First-principles data

Within PET-OMat-S (machine-learned potential), Ag5Se2Cl (C2/m) (+0.8% biaxial strain in the (001) plane) is found to have a strain energy of 0.549 meV/atom and an average in-plane normal stress (+ tensile, − compressive) of 0.493 GPa.
Within PET-OMat-S (machine-learned potential), C3 Ge2 Si2 Sn1 (P1) (biaxial ε_∥ = +2.4%, (001) plane) is found to have a strain energy of 12.02 meV/atom and an average in-plane normal stress (+ tensile, − compressive) of 5.284 GPa.
beta-quartz silica (uniaxially strained by +0.8% along [0001]) was studied in optB88-vdW, where its strain energy equals 0.268 meV/atom and its uniaxial stress (+ tensile, − compressive) equals 0.778 GPa.
Bi2 In1 O6 Y1 (Pc) (biaxial ε_∥ = +1.2%, (001) plane) was studied in DFT (PBEsol), where its strain energy equals 2.308 meV/atom and its average in-plane normal stress (+ tensile, − compressive) equals 2.228 GPa.